Calculated properties

crystal & symmetry & functional & calculated bandgap [eV] \\
\hline
Ba3Ga3N5 & C2/c & HSE06 & 2.55 \\